First-principles data

With DFT (r2SCAN), we obtain for Re(i) migration in zirconium nitride [Fm-3m, No. 225] a rhenium Bader net charge in the minimum-energy state of 0.09 e, a local magnetic moment on Re in the most stable configuration of 0 Bohr magnetons, a defect relaxation volume in the ground state of 25.2 Å3, a d_min(Re-N) in the lowest-energy configuration of 2.02 angstrom and a d_min(Re-Zr) in the lowest-energy configuration of 2.27 angstrom. With DFT (r2SCAN), we obtain for rhenium diffusion by exchange with a vacancy in iridium monosilicide [Pnma, No. 62] (at an Ir lattice site with a paired Ir vacancy, cell axes ordered b < a < c) a Q_B(Re, TS) from Bader charge analysis of -0.85 e, a transition-state rhenium magnetic moment of 0 Bohr magnetons, a relaxation volume ΔV_rel at the transition state of 1.6 Å3, a minimum Re-Si distance at the transition state of 2.25 angstrom and a minimum Re-Ir distance at the transition state of 2.80 angstrom.